{"formula": "PtGaAl4", "sg": "I41/amd", "case": "(110) surface, 10.5 Å film", "xc": "GGA-PBEsol", "work function [eV]": 4.5}
{"formula": "Pt₈Pd (110)", "sg": "I4/mmm", "case": "5.9 Å thick layer", "xc": "HSE06 hybrid DFT", "work function [eV]": 5.8}
{"formula": "ZrCrB (001)", "sg": "P4/nmm", "case": "6.7 Å thick layer", "xc": "SCAN+rVV10", "work function [eV]": 3.8}
{"formula": "Ru₂Si", "case": "(010) thin film, thickness ~8 Å, Pd replacing the outermost Ru atoms", "xc": "HSE06 hybrid DFT", "work function [eV]": 4.6}
{"formula": "Zr₂Co₂Al (100)", "sg": "P4/mbm", "case": "10.3 Å thick layer", "xc": "r2SCAN+rVV10", "work function [eV]": 3.6}
{"formula": "MgScPd₄Sn₂ (112̄0)", "sg": "R3̄m", "case": "11.4 Å thick layer", "xc": "HSE06 hybrid DFT", "work function [eV]": 4.1}
{"formula": "TiPt5", "case": "(100) film, about 10 Å thick, with Ir for the outermost Pt", "xc": "v2-sregTM", "work function [eV]": 5.3}
{"formula": "BaAuIn2Ge", "sg": "I4mm", "case": "(100) surface, 7.0 Å film", "xc": "optB88-vdW", "work function [eV]": 3.8}
{"formula": "RuCo₄Al₅ (101)", "sg": "P4/mmm", "case": "11.2 Å thick layer", "xc": "r2SCAN+rVV10", "work function [eV]": 4.1}
{"formula": "YScAuAg (110)", "sg": "P4mm", "case": "4.9 Å thick layer", "xc": "HSE06 hybrid DFT", "work function [eV]": 3.5}
{"formula": "MgYPt2", "sg": "P4/mmm", "case": "(110) surface, 9.8 Å film", "xc": "r2SCAN meta-GGA", "work function [eV]": 3.6}
{"formula": "Zr₆ZnSb₂ (101̄0)", "sg": "P6̄2m", "case": "6.6 Å thick layer", "xc": "DFT-LDA", "work function [eV]": 4.0}
{"formula": "Sc2ZrPd", "sg": "P4/mmm", "case": "(110) surface, 11.6 Å film", "xc": "TM", "work function [eV]": 3.6}
{"formula": "NaSO₂ (001)", "sg": "P2/c", "case": "11.5 Å thick layer", "xc": "r2SCAN meta-GGA", "work function [eV]": 4.1}
{"formula": "Ta₂MoS₅Se", "case": "neutral vacancy on the Se sublattice (V_Se) in a sheet, 36 atoms/cell", "xc": "GGA-PBEsol", "remark": "doubtful", "work function [eV]": 5.6}
{"formula": "Zr₅VRu₄ (110)", "sg": "P4/mmm", "case": "9.1 Å thick layer", "xc": "r2SCAN meta-GGA", "remark": "doubtful", "work function [eV]": 4.2}
{"formula": "Ti₅Pd (100)", "sg": "Cmmm", "case": "8.7 Å thick layer", "xc": "r2SCAN meta-GGA", "work function [eV]": 4.2}
{"formula": "MnFe₃Co (010)", "sg": "Cm", "case": "3.9 Å thick layer", "xc": "GGA-PBEsol", "work function [eV]": 4.9}
{"formula": "Ir₂CuZn (110)", "sg": "P4mm", "case": "3.8 Å thick layer", "xc": "BEEF-vdW", "work function [eV]": 5.1}
{"formula": "Ag2CuSbTe4", "sg": "I-42m", "case": "(100) surface, 6.2 Å film", "xc": "HSE06 hybrid DFT", "work function [eV]": 5.2}
{"formula": "PdAu₂ (112̄0)", "sg": "R3̄m", "case": "5.7 Å thick layer", "xc": "DFT-LDA", "remark": "doubtful", "work function [eV]": 5.3}
{"formula": "MgTaGe (001)", "sg": "P4/nmm", "case": "14.0 Å thick layer", "xc": "GGA-PBEsol", "work function [eV]": 4.0}
{"formula": "SrCd₂Ge₂ (100)", "sg": "I4/mmm", "case": "4.5 Å thick layer", "xc": "r2SCAN meta-GGA", "work function [eV]": 3.3}
{"formula": "Ti₄CoGe₃ (101)", "sg": "I4/mcm", "case": "8.8 Å thick layer", "xc": "HSE06 hybrid DFT", "work function [eV]": 4.0}
{"formula": "WCo₂Al (110)", "sg": "P4/mmm", "case": "3.8 Å thick layer", "xc": "HSE06 hybrid DFT", "work function [eV]": 4.5}
{"formula": "Sc₄PdAg₃ (110)", "sg": "P4/mmm", "case": "11.8 Å thick layer", "xc": "r2SCAN+SOC", "work function [eV]": 3.6}
{"formula": "Sr2MgNiIn6", "sg": "P-3m1", "case": "(10-10) surface, 12.0 Å film", "xc": "r2SCAN meta-GGA", "remark": "doubtful: the cells may differ in a second way, such as a distortion that only some of them made, so their differences needn't come from the stated change", "work function [eV]": 3.2}
{"formula": "PdSn", "case": "(110) film, about 10 Å thick, with Pb for the outermost Sn", "xc": "HSE06 hybrid DFT", "work function [eV]": 4.2}
{"formula": "W3Si4", "sg": "I4/mmm", "case": "(100) surface, 4.8 Å film", "xc": "GGA-PBEsol", "work function [eV]": 4.7}
{"formula": "WMoGe₄", "case": "(110) thin film, thickness ~9 Å, V replacing the outermost Mo atoms", "xc": "GGA-PBEsol", "work function [eV]": 4.3}
{"formula": "IrRh₂Zn (100)", "sg": "I4̄m2", "case": "5.7 Å thick layer", "xc": "r2SCAN meta-GGA", "work function [eV]": 5.0}
{"formula": "CrNi5", "sg": "P-62m", "case": "(10-10) surface, 14.7 Å film", "xc": "GGA-PBEsol", "work function [eV]": 4.8}